With TASK on r2SCAN geometries, we obtain for Zn2SnO4 (P4122), with 12.5% of Zn replaced by Sb (3.1 × 10^21 cm^-3) (r2SCAN cell dimensions of the dopant-free crystal, periodic neutral dopants on 4-coordinate sites with O ligands, local point group 2, spin-orbit effects excluded) (remark: not checked against measurements; the Fermi level is uncertain) an EF − EC of 1.117 eV.
Calculations on InAlP2 in the P-4m2 structure with 6.25% substitution of Al by Si (6.8×10²⁰ cm⁻³) (long-range-ordered alloy, regularly spaced neutral dopants, constrained to the pristine r2SCAN cell, no SO coupling) with HSE06 on r2SCAN geometries (remark: not checked against measurements) yield a rigid-band Fermi level above the CBM of the pristine host at the same electron density of 0.297 eV and a Fermi-level density of states N(EF) for the same number of electrons in rigid host bands of 4.6e+21 per eV per cm³.
With LAK on r2SCAN geometries, we obtain for In2O3 (Ia-3) with Mo on 3.12% of the In sites (9.5×10²⁰ cm⁻³) (periodic array of neutral dopants, site beside 6 O, at the undoped r2SCAN lattice, site symmetry -3, no spin-orbit coupling) (remark: not checked against measurements; another form is close in energy, and other methods may prefer it; dopant states pin the Fermi level, so the carrier count is an estimate) an EF − EC of 0.362 eV.
With HSE06 on r2SCAN geometries, we obtain for Br-substituted ZnTe (F-43m, 3.12% Br occupancy on the Te site, 5.6×10²⁰ cm⁻³) (non-SOC calculation, ordered array of charge-neutral dopants, undoped r2SCAN+rVV10 cell parameters) (remark: not checked against measurements; the sampled k-points may miss some valleys) a Fermi level relative to the conduction band minimum of the undoped host at the same electron concentration with a jellium background of 0.612 eV.
With TASK on r2SCAN geometries, we obtain for cubic BN (F-43m) with a 6.25% Se fraction on the N sublattice (5.3×10²¹ cm⁻³) (periodically repeated neutral dopants, lattice constants fixed at the undoped r2SCAN values, no SOC) (remark: not checked against measurements) a Fermi level relative to the conduction band minimum of the undoped host at the same electron concentration with a jellium background of 1.211 eV.
With LAK on r2SCAN geometries, we obtain for InAs (F-43m) with Zr on 3.12% of the In sites (5.6×10²⁰ cm⁻³) (periodic array of neutral dopants, at the undoped r2SCAN+rVV10 lattice, site symmetry 222, no spin-orbit coupling) (remark: not checked against measurements; another form is close in energy, and other methods may prefer it; the band is ill-defined, so it's taken as rigid; dopant states pin the Fermi level, so the carrier count is an estimate) an EF − EC of 0.354 eV.
With r²SCAN, we obtain for Si3Ge in the P-4m2 structure with 3.12% substitution of Ge by Bi (3.8×10²⁰ cm⁻³) (long-range-ordered alloy, regularly spaced neutral dopants, constrained to the pristine r2SCAN cell, no SO coupling) (remark: not checked against measurements; the sampled k-points may miss some valleys) a Fermi level relative to the conduction band minimum of the undoped host at the same electron concentration with a jellium background of 0.298 eV.
With TASK on r2SCAN geometries, we obtain for cubic ZnS (F-43m) with a 6.25% Al fraction on the Zn sublattice (1.6×10²¹ cm⁻³) (periodically repeated neutral dopants, lattice constants fixed at the undoped r2SCAN values, no SOC) (remark: not checked against measurements) a rigid-band Fermi level above the CBM of the pristine host at the same electron density of 0.969 eV and a Fermi-level density of states N(EF) for the same number of electrons in rigid host bands of 9.6e+21 per eV per cm³.
Calculations on α-Ga2O3:Hf (R-3c) with Hf_Ga on 6.25% of Ga sites, 2.6×10²¹ cm⁻³ (periodically repeated neutral dopants, lattice constants fixed at the undoped r2SCAN values, no SOC) with LAK on r2SCAN geometries (remark: not checked against measurements) yield an EF − EC of 1.662 eV.
Calculations on α-Ga2O3:Cl (R-3c) with Cl_O on 2.08% of O sites, 1.3×10²¹ cm⁻³ (periodically repeated neutral dopants, lattice constants fixed at the undoped r2SCAN values, no SOC) with HSE06 on r2SCAN geometries (remark: not checked against measurements) yield a Fermi level relative to the conduction band minimum of the undoped host at the same electron concentration with a jellium background of 1.335 eV.
Calculations on Zn2SnO4 (P4122), with 12.5% of Sn replaced by Sb (1.5 × 10^21 cm^-3) (periodically repeated neutral dopants, lattice constants fixed at the undoped r2SCAN values, no SOC) with r²SCAN (remark: not checked against measurements; the Fermi level is uncertain) yield an EF − EC of 1.361 eV.
Calculations on anatase-phase TiO2 (space group I41/amd) with 6.25% of the Ti atoms replaced by Sb (1.8×10²¹ cm⁻³) (periodically repeated neutral dopants, lattice constants fixed at the undoped r2SCAN values, no SOC) with TASK on r2SCAN geometries (remark: not checked against measurements) yield a rigid-band Fermi level above the CBM of the pristine host at the same electron density of 0.431 eV and a Fermi-level density of states N(EF) for the same number of electrons in rigid host bands of 8.7e+21 per eV per cm³.
Calculations on Mo-substituted ZnO (P63mc, Zn-site dopant fraction 1.39%, dopant density 5.9×10²⁰ cm⁻³) (regular array of uncharged dopant atoms, r2SCAN-optimized cell of the undoped host, site point group 3m, spin-orbit effects omitted) with TASK on r2SCAN geometries (remark: not checked against measurements; the Fermi level is uncertain) yield an EF − EC of 1.127 eV.
With HSE06 on r2SCAN geometries, we obtain for cubic BN (F-43m) with a 3.12% Ge fraction on the B sublattice (2.7×10²¹ cm⁻³) (periodically repeated neutral dopants, lattice constants fixed at the undoped r2SCAN values, no SOC) (remark: not checked against measurements) a rigid-band Fermi level above the CBM of the pristine host at the same electron density of 0.762 eV and a Fermi-level density of states N(EF) for the same number of electrons in rigid host bands of 5.7e+21 per eV per cm³.
Calculations on MgZnO2 (Pmc21) with Ga on 6.25% of the Zn sites (1.3×10²¹ cm⁻³) (ordered alloy, periodic array of neutral dopants, at the undoped r2SCAN lattice, no spin-orbit coupling) with LAK on r2SCAN geometries (remark: not checked against measurements) yield a Fermi level relative to the conduction band minimum of the undoped host at the same electron concentration with a jellium background of 1.086 eV.
Calculations on MgZnO2 (Pmc21) with Ga on 3.12% of the Mg sites (6.6×10²⁰ cm⁻³) (ordered alloy, periodic array of neutral dopants, at the undoped r2SCAN lattice, no spin-orbit coupling) with r²SCAN (remark: not checked against measurements) yield a Fermi level relative to the conduction band minimum of the undoped host at the same electron concentration with a jellium background of 0.754 eV.